NaLiCaBr4 in Imma by r²SCAN+rVV10 -> electron effective mass along [100] 0.62 m₀, me* along b 0.63 m₀, electron mass parallel to the c-axis 1.5 m₀
Na2YSbSe4 in P2/m by r²SCAN+rVV10 -> me* along b 0.17 m₀, electron effective mass along [100] 0.38 m₀, me* (⊥ ab) 0.71 m₀
KAgSO4 in P31c by r²SCAN -> electron effective mass in the ab plane 0.56 m₀, electron mass parallel to the c-axis 0.75 m₀
Zn3TeO6 in C2/c by r²SCAN -> me* along b 0.26 m₀, electron mass transverse to that direction 0.27 m₀
sodium cobalt zirconium fluoride NaCoZr2F11 in C2/m by r²SCAN+U -> electron effective mass at 5° from the a axis 13 m₀, me* along b 24 m₀
CsAu2As in Cmcm by r²SCAN+rVV10 -> electron effective mass along [100] 0.084 m₀, electron mass parallel to the c-axis 0.53 m₀, me* along b 1.4 m₀
NaPbVCl6 in P312 by r²SCAN+U+rVV10 -> electron effective mass in the ab plane 14 m₀
Cs2CoPd2S4 in Fmmm by r²SCAN+rVV10 -> electron effective mass along [100] 0.57 m₀, me* along b 2.6 m₀, electron mass parallel to the c-axis 9.7 m₀
sodium lithium protactinium sulfide Na2Li2PaS4 in C2/m by r²SCAN -> me* along b 2.2 m₀, electron effective mass at 13° from the a axis 29 m₀, electron effective mass at 13° from the normal to the ab plane 49 m₀
sodium thorium tin selenide Na2ThSnSe4 in P2/m by r²SCAN+rVV10 -> me* along b 0.65 m₀, me* (3° from [101]) 0.70 m₀, conduction-band effective mass along the [10−1] axis 6.5 m₀
C11H10N4O in Aea2 by r²SCAN+rVV10 -> electron mass parallel to the c-axis 3.3 m₀, me* along b 4.1 m₀, electron effective mass along [100] 4.6 m₀
K2PbCl4F2 in C2/m by r²SCAN+rVV10 -> me* along b 0.52 m₀, electron effective mass at 4° from the c axis 0.70 m₀, conduction-band effective mass 4° off the bc-plane normal 1.3 m₀
Rb2AgBrF3 in Amm2 by r²SCAN -> me* along b 8.2 m₀, electron mass parallel to the c-axis 8.7 m₀
bismuth aluminum oxide BiAlO3 in R-3 by r²SCAN+rVV10 -> electron effective mass in the ab plane 0.85 m₀, electron mass parallel to the c-axis 1.8 m₀
calcium lanthanum aluminum oxide CaLaAl3O7 in Cmm2 by r²SCAN -> electron effective mass along [100] 0.53 m₀, electron mass parallel to the c-axis 0.56 m₀, me* along b 0.56 m₀
W3Se2S4 in P-6m2 by r²SCAN+rVV10 -> electron effective mass in the ab plane 0.30 m₀
Rb6Br2Cl3F in C2/m by r²SCAN+rVV10 -> electron effective mass at 12° from the normal to the ab plane 0.43 m₀, me* along b 0.44 m₀, electron effective mass at 12° from the a axis 0.45 m₀
RbTa3O6(SeO3)2 in P-3m1 by r²SCAN -> electron effective mass in the ab plane 0.80 m₀
C14H18N2O in P-1 by r²SCAN+rVV10 -> electron effective mass at 7° from the a axis 11 m₀, conduction-band effective mass 5° off the ac-plane normal 16 m₀, electron effective mass at 6° from the normal to the ab plane 38 m₀
zinc manganese oxide Zn2Mn3O8 in P6_3mc by r²SCAN+U -> electron effective mass in the ab plane 1.2 m₀, electron mass parallel to the c-axis 1.2 m₀
Na5IO4Cl2 in Amm2 by r²SCAN -> electron mass parallel to the c-axis 1.9 m₀, electron effective mass along [100] 2.8 m₀
Mo2SBr2 in Cmcm by r²SCAN+rVV10 -> me* along b 0.93 m₀, electron mass parallel to the c-axis 0.95 m₀, electron effective mass along [100] 34 m₀
SrLaON in P4/mmm by r²SCAN -> electron effective mass in the ab plane 0.29 m₀, electron mass parallel to the c-axis 1.6 m₀
TlNCl in Immm by r²SCAN+rVV10 -> me* along b 1.3 m₀, electron effective mass along [100] 1.3 m₀
C3H14FGe2InN2O7 in P-1 by r²SCAN+rVV10 -> me* at 4° from b 0.50 m₀, electron effective mass at 2° from the a axis 0.60 m₀, me* (⊥ ab) 1.6 m₀
RbZnSbCl6 in P312 by r²SCAN+rVV10 -> electron effective mass in the ab plane 1.3 m₀, electron mass parallel to the c-axis 4.7 m₀
AgGaGe2O6 in C2/c by r²SCAN -> electron effective mass at 18° from the normal to the ab plane 0.32 m₀, me* along b 0.38 m₀, electron effective mass at 18° from the a axis 0.39 m₀
thallium americium bromide TlAmBr3 in Cmcm by r²SCAN+rVV10 -> electron effective mass along [100] 0.27 m₀, me* along b 0.48 m₀, electron mass parallel to the c-axis 0.54 m₀
cesium copper molybdenum sulfide Cs2CuMoS4 in Fddd by r²SCAN+rVV10 -> electron effective mass along [100] 2.2 m₀, me* along b 3.7 m₀, electron mass parallel to the c-axis 3.9 m₀
Cs2ZrBr4F2 in C2/m by r²SCAN+rVV10 -> me* along b 1.1 m₀, me* (17° from [10−1]) 25 m₀
Ag3PTe4 in Pmn2_1 by r²SCAN+rVV10 -> electron effective mass along [100] 0.086 m₀, me* along b 0.14 m₀, electron mass parallel to the c-axis 0.18 m₀
In3O2F5 in Pnma by r²SCAN -> electron effective mass along [100] 0.29 m₀, me* along b 0.29 m₀, electron mass parallel to the c-axis 0.32 m₀